Computed values

a-InGaZnO4 obtained at a quenching rate of 270 K ps⁻¹, In atom (bonded to 5 O at 2.10 to 2.17 Å), undefected host, quenched structure no. 1 by HSE06 on r²SCAN geometries (remark: such values missed their lab check, which had only other elements; a learned potential made the glass; the sign means little, as η is near 1) -> quadrupole coupling constant C_Q of ¹¹⁵In -151 MHz
Al(N(CH3)2)F2* on Al/Ir-terminated IrAl(110) by rev-vdW-DF2 (remark: this method missed its lab check on binding energies) -> harmonic free energy of adsorption at 10 Pa and 200 °C -1.16 eV, harmonic free energy of adsorption at 10 Pa and 300 °C -0.87 eV, harmonic free energy of adsorption at 10 Pa and 400 °C -0.58 eV